{"formula": "CuAu-I ordered InGaAs2", "sg": "#115", "case": "pair made of the In vacancy and H at an interstitial site, In and Ga in alternate (001) planes (the real alloy is mostly random), charge -2, Cs symmetry, local vibrational mode: the 2nd highest of 3, a bend or wag of H across its bond to As", "xc": "r²SCAN", "H→D isotope shift of the defect's harmonic vibrational frequency [cm⁻¹]": -163.5, "harmonic frequency ratio r = ω(H)/ω(D) for deuterium substitution of the defect's hydrogen": 1.393}
{"formula": "body-centered cubic Nb", "case": "Nb-vacancy-assisted migration of Nb-site Ti, path: the lowest for long-range travel", "xc": "RPBE", "remark": "a rival form or path lies close; an unconfirmed saddle; the same calculation in PBEsol missed its lab check", "migration volume ΔVm = ∂Em/∂P [Å³]": -0.3, "dE_m/dε for in-plane biaxial strain, (110) plane (ε > 0 in tension, min. over orientations) [meV/%]": -66, "rate of change of the diffusion barrier with equibiaxial tensile strain in the (110) plane, highest value over orientations [meV/%]": 58, "minimum strain derivative of the migration barrier over orientations, uniaxial stress along [100] (tensile strain positive) [meV/%]": -8, "highest change in migration barrier per unit tensile strain over all orientations, uniaxial stress along [100] [meV/%]": 5}
{"formula": "(110) face of silicon with every top atom singly terminated by hydrogen and a subsequent HCl loading of 2.4 nm⁻²", "case": "recoil ejection of H from the surface, topmost H, bonded to 1 surface Si atom, initial velocity along the outward normal, 1.25 nm² supercell, T = 0 K", "xc": "HSE06 on r2SCAN geometries", "remark": "the same calculation in r2SCAN missed its lab check on differences between elements' cohesive energies", "energy cost of removing a neutral hydrogen atom with all atomic positions fixed [eV]": 3.71}
{"formula": "amorphous multicomponent oxide with In, Ga and Zn cations in a mole ratio of 5:1:3", "case": "Zn atom (bonded to 4 O at 1.90 to 2.26 Å), quenched structure 5, no defects", "xc": "r²SCAN", "remark": "such values missed their lab check; a learned potential made the glass", "⁶⁷Zn NQCC (C_Q) [MHz]": 37.4, "asymmetry ηQ of the quadrupole coupling tensor": 0.10}
{"formula": "orthorhombic (oIII, Pca2_1) Hf0.5Zr0.5O2 with 3.12% of its oxygen sites left vacant without charge compensation", "case": "(111)-oriented film at +2% epitaxial strain, biaxial, one Hf16Zr16O62 special quasirandom structure, uniform switching in which polar layers become spacers and vice versa", "xc": "r²SCAN", "remark": "the same calculation in r2SCAN+rVV10 missed its lab check; another path to the same state is lower; real films switch at far lower fields", "intrinsic Ec from the steepest slope of the path (forward) [MV/cm]": 12.8, "intrinsic Ec from the steepest slope of the path (backward) [MV/cm]": 11.1}
{"formula": "OSG network (SiCOH) of composition Si32C16O48H32 whose bridging units are 25% CH2", "case": "reaction Si-C + CH3OH → Si-OCH3 + H-C of one molecule with one Si-C bond, for one representative 1.85 Å Si–C bond, attacked Si coordinated by 2 O and 2 C, leaving C by 2 H and 2 Si, at 109°, 109° and 110° to the breaking bond", "xc": "rev-vdW-DF2 on r2SCAN+rVV10 geometries", "remark": "not checked against measurements; the glass is a bond-switching model", "ΔE(free molecule + empty glass → pre-reaction complex) [eV]": -0.08}
{"formula": "interstitial H in amorphous In-Ge oxide (In:Ge = 5:1)", "case": "charge -1, with H bonded to In at 1.68 Å, and 2.38 Å from the nearest O", "xc": "r²SCAN", "remark": "a learned potential made the glass; this method's wavenumbers just missed their lab check", "highest harmonic vibrational frequency of H [cm⁻¹]": 1951, "Bader charge of H [e]": -0.27}
{"formula": "amorphous Ga-Zn oxide (Ga:Zn = 1:5)", "case": "O atom (bonded to 1 Ga and 3 Zn at 1.83 to 2.34 Å), defect-free, quenched sample 4", "xc": "r²SCAN", "remark": "such values missed their lab check; a learned potential made the glass", "¹⁷O quadrupolar coupling constant C_Q [MHz]": 3.43, "asymmetry ηQ of the quadrupole coupling tensor": 0.84}
{"formula": "(-111) surface of monoclinic HfO2, hydroxylated with 2.3 terminal and 2.3 bridging OH plus 2.3 H2O per nm²", "case": "reaction O-H* + MoO2Cl2 → O-MoO2Cl* + HCl (first ligand exchange), A_cell = 1.31 nm²", "xc": "r2SCAN+rVV10", "remark": "other bonds change too; the saddle covers only part of the step", "saddle-point distance R(H···Cl) of the bond formed in the reaction [Å]": 1.78, "saddle-point distance R(Mo···O) of the bond formed in the reaction [Å]": 2.00, "TS bond length of the scissile O-H bond [Å]": 1.06, "TS bond length of the scissile Mo-Cl bond [Å]": 3.31}
{"formula": "loss of H⁺ from [Ta(C2O4)(OH)4]⁻ to give [TaO(C2O4)(OH)3]²⁻ in aqueous solution", "case": "ligand, in any protonation state: oxalate", "xc": "r2SCAN-D4/SMD//B3LYP-D4 with no outer waters and a literature proton hydration energy", "remark": "the same calculation in ωB97M-V/SMD missed its lab check; the method's mean absolute error on like measurements is 4.0 log units", "acidity constant pK_a at 25 °C": 8.1}
{"formula": "the aqueous cleavage of the Si-Si bond of Si(OH)3-Si(GeH3)3 (a cluster model of SiGe) by OH⁻", "case": "3 further explicit waters, etchant at 1 mol/L, associative path", "xc": "PBE0-D3(BJ)/SMD//B3LYP-D4", "remark": "this method missed its lab check", "maximum Gibbs energy rise from the reactants or any minimum to a later transition state at 25 °C [kJ/mol]": 64.0, "log10 of the Eyring rate constant per bond (s⁻¹) at 25 °C and 1 M etchant": 1.6}
{"formula": "amorphous InGaO_x (In/Ga = 2/1)", "case": "O atom (bonded to 4 In; 2.99 Å from the defect) at an O vacancy (charge +2; the missing O was bonded to 2 In and 1 Ga; nearest metals Ga at 1.9 Å, In at 2.5 Å, In at 2.8 Å, In at 3.2 Å and In at 3.6 Å)", "xc": "LAK on r2SCAN geometries", "remark": "such values missed their lab check; a learned potential made the glass; includes a lasting rearrangement of the glass", "¹⁷O quadrupolar coupling constant C_Q [MHz]": -1.52}
{"formula": "zinc-blende GaAs", "sg": "#216", "case": "pair made of a S substitutional on As and the Ga vacancy, minimum-energy configuration at every charge state", "xc": "HSE", "remark": "the spin is unsure; it may have changed its form", "ε(0/-1) − E_VBM at -2% (001) biaxial strain, lowest-energy orientation [eV]": 0.129}
{"formula": "SiC", "sg": "P63mc", "case": "W on Si's site at the threading edge (a-type) dislocation, 4H polytype, Burgers vector 1/3⟨11-20⟩, line along [0001], glide plane (1-100), lowest core structure found, one defect per 10.1 Å of line", "xc": "HSE06 on r2SCAN geometries", "remark": "the same calculation in r2SCAN missed its lab check in Si; may not be converged with the cell's size; a better reconstructed core would probably bind less", "segregation energy to the dislocation with EF at VBM + 0.97 eV, sign chosen so that positive means attraction [eV]": 3.58, "segregation energy to the dislocation with EF at VBM + 1.89 eV, sign chosen so that positive means attraction [eV]": 4.31}
{"formula": "amorphous multicomponent oxide with In, Ga and Zn cations in a mole ratio of 4:1:1", "case": "Zn atom (bonded to 4 O at 1.92 to 2.07 Å), quenched structure 7, no defects", "xc": "HSE06 on r2SCAN geometries", "remark": "such values missed their lab check; a learned potential made the glass", "⁶⁷Zn NQCC (C_Q) [MHz]": 20.2}
{"formula": "GeAsSe", "sg": "#52", "case": "Bi substitutional on Se", "xc": "DD-RSH-CAM", "dNN(Bi–Ge) at q = -1 [Å]": 2.65, "displacement of Bi from the lattice site in charge state -1 [Å]": 0.42}
{"formula": "a-SiO2 with 1.4 free OH/nm²", "case": "reaction Si(acnac)* + Hacnac(g) → Si(acnac)2* + H* (on O) (acnac = 4-iminopent-2-en-2-olate) at a top Si atom (originally bonded to 4 O), 1.45 nm² slab cell", "xc": "rev-vdW-DF2//r2SCAN+rVV10", "remark": "not checked against measurements; a state may be metastable; another Si also takes a fifth neighbour, which the equation doesn't show; one patch of a glass that a learned potential made; the site is in a strained three-membered ring; the surface is metastable, as it has a lower form", "ΔE_uptake of the ligand [eV]": -0.55}
{"formula": "HfZrO4", "sg": "Pc", "case": "C on O's site next to interstitial H, on the O site with 2 Hf + 2 Zr neighbours at a mean 2.19 Å, net spin 1 μB at charge 0 and 0 μB at charge -1, in a metastable form at charge 0", "xc": "HSE", "remark": "one charge is never the lowest (negative U); such energies were too low in their lab check", "vertical emission energy for radiative electron capture at charge state 0 [eV]": 2.05, "E_abs for electron photoemission to the conduction band from q = -1 (vertical) [eV]": 4.18}
{"formula": "amorphous InZnO_x (In/Zn = 1/2)", "case": "O atom (bonded to 3 In and 1 Zn; 2.78 Å from the defect) at an O vacancy (charge +2; the missing O was bonded to 5 Zn; nearest metals Zn at 2.0 Å, Zn at 2.1 Å, Zn at 2.1 Å, Zn at 2.5 Å and Zn at 2.5 Å)", "xc": "r²SCAN", "remark": "such values missed their lab check; a learned potential made the glass; includes a lasting rearrangement of the glass; the sign means little, as η is near 1", "¹⁷O quadrupolar coupling constant C_Q [MHz]": 2.28, "asymmetry ηQ of the quadrupole coupling tensor": 0.93}
{"formula": "MeOH adsorbed on bare anatase TiO2(001)", "case": "coverage 0.78 per nm², intact", "xc": "rev-vdW-DF2//r2SCAN+rVV10", "remark": "the real surface's reconstruction is left out; the surface is metastable, as it has a lower form; at best metastable, as a reacted form is lower in r2SCAN+rVV10", "energy of adsorption, negative when adsorption is favorable [eV]": -0.95}
{"formula": "wurtzite-phase ZnO (10-10), bare prior to replacing O with 2 Cl (1.5 per square nanometre)", "case": "recoil ejection of ZnCl from the surface, outward-normal kick to the whole ZnCl group incl. shared ligands, 2 Zn-O, 1 Zn-Cl and 2 Cl-Zn bonds to the surface, Zn 2.85 Å below the highest atom, 1.34 nm² cell, 0 K", "xc": "r2SCAN+rVV10 on r2SCAN geometries", "remark": "not checked against measurements", "E_removal (neutral ZnCl to infinite separation, unrelaxed) [eV]": 7.51}
{"formula": "reaction MoCp(CO)2(NO)(g) + 1/12 N2H4(g) → Mo(s) + 5/6 CpH(g) + 17/6 CO(g) + 7/12 N2(g) + 1/6 H2O(g)", "xc": "ωB97M-V with measured sublimation enthalpies", "remark": "this method missed its lab check", "reaction enthalpy at 298 K [eV]": -1.05}
{"formula": "one lead atom on an unsupported 1H-MoTe2 monolayer with a pair of tellurium vacancies stacked directly above one another in the two faces", "case": "adsorption site, 61-atom periodic sheet", "xc": "r2SCAN+rVV10", "ε_HOMO relative to E_vac on the atom's side [eV]": -4.74, "LUMO energy referenced to vacuum at the atom-bearing face [eV]": -4.16}
{"formula": "h-BN-like ZnO with 25% Cd substitution on the cation sublattice, layers constrained to be planar", "case": "lattice-matched in plane to wurtzite (0001), biaxially strained by +2%, one SQS supercell (Zn36Cd12O48)", "xc": "GGA-PBEsol", "remark": "not checked against measurements", "total energy relative to the wurtzite-structure film [meV per formula unit]": 143.1}
{"formula": "SiO2 on Si3N4", "case": "N atom (bonded to 1 H at 1.01 Å and 2 Si at 1.71 to 1.75 Å; 5.1 Å from the defect's centre; 2.9 Å into the amorphous Si3N4 from the other interface) at an N vacancy (charge 0; spin moment 1 μB; 5.8 Å into the amorphous Si3N4 from the interface) in a stack", "xc": "r2SCAN ΔSCF on HSE06 geometries", "remark": "atoms' shifts narrowly missed their lab check; one small model of the interface; the mean of any spin-split line; atoms move off their sites; a lower structure may be missing", "N 1s CLS vs. mean BE inside defect-free a-Si3N4 [eV]": 0.52}
{"formula": "amorphous multicomponent oxide with In, Ga and Zn cations in a mole ratio of 2:1:1", "case": "Zn atom (bonded to 4 O; 3.74 Å from the defect) at an O vacancy with one H 3.1 Å away (charge -1; as H on metal; the missing O was bonded to 1 Ga and 2 Zn; the metals nearest to the vacant site are Zn at 1.6 Å, Ga at 1.6 Å, Zn at 2.2 Å, Zn at 2.6 Å and In at 3.3 Å)", "xc": "LAK on r2SCAN geometries", "remark": "such values missed their lab check; a learned potential made the glass; the structure isn't a minimum in HSE06; it may ionize in a larger cell; metals trap two of the electrons, and in HSE06 such forms are almost never as stable as charge +1", "⁶⁷Zn NQCC (C_Q) [MHz]": 21.6}
{"formula": "InAl3As4", "sg": "#215", "case": "Nb substitutional on Al, chemically ordered alloy", "xc": "DD-RSH-CAM", "remark": "less sure for a partly filled d or f shell; a charge may not be stable", "(2+/1+) thermodynamic transition level above the valence band edge [eV]": 0.06, "(2+/1+) thermodynamic transition level below the conduction band edge [eV]": 2.20}
{"formula": "amorphous InZnO_x (In/Zn = 1/3)", "case": "O atom (neighbours Zn at 1.91 Å (which has 4 O), Zn at 1.93 Å (4 O), Zn at 1.98 Å (4 O), Zn at 1.99 Å (4 O)), melt-quench model no. 7, without defects, 1 eV smearing, energy calibration from the experimental ZnO peak position", "xc": "LAK with a full core hole on r2SCAN geometries", "remark": "such values missed their lab check; a learned potential made the glass", "leading-edge position of the O K-edge XAS at σ_abs = 0.25 Mb [eV]": 532.30, "centre of gravity of the oxygen K-edge X-ray absorption spectrum over 528–548 eV [eV]": 538.69, "position of the 1st of 3 absorption peaks at the O K edge [eV]": 535.4, "position of the 2nd of 3 oxygen K-edge absorption peaks [eV]": 537.9, "O K-edge absorption peak energy (3rd of 3 peaks) [eV]": 545.3}
{"formula": "MgO", "sg": "#225", "case": "Ti substitutional on Mg, charge +1, spin 1/2, about D4h symmetry, nucleus: Ti with 6 O at 2.01 to 2.09 Å, part of the defect and with the most spin", "xc": "PBEsol on HSE06 geometries", "remark": "transition-metal guests' couplings missed their lab check; the orbital term is left out, and may be large", "A_dip(⁴⁷Ti) (A∥ = A_iso + 2A_dip) [MHz]": 16.2}
{"formula": "Zr diffusion along the Σ7 (21-30)[0001] symmetric tilt grain boundary in hcp Ru", "xc": "r²SCAN", "remark": "this method missed its lab check", "Arrhenius activation energy for diffusion along [0001], including any point-defect formation term [eV]": 3.88, "Arrhenius activation energy for diffusion along [4-510], including any point-defect formation term [eV]": 5.07}
{"formula": "intermediate of the gas-phase ligand exchange Ta(N(CH3)2)5 + SiH2Cl2 → Ta(N(CH3)2)4Cl + SiH2ClN(CH3)2", "case": "singlet state, after bond formation but before bond cleavage", "xc": "ωB97M-V//ωB97X-D3(BJ)", "remark": "not checked against measurements", "enthalpy at 298 K with respect to the infinitely separated reactants [kJ/mol]": -24.9}
{"formula": "isolated H2S molecule on unsupported graphene perforated by a one-ring, six-atom pore", "case": "physisorbed configuration", "xc": "RPBE-D3(0) on r2SCAN+rVV10 geometries", "remark": "the molecule can also react with the sheet", "largest antiparallel atomic moment, magnitude in the PAW sphere [μB]": 0.52, "largest per-atom magnetic moment, absolute size within its PAW sphere [μB]": 0.52}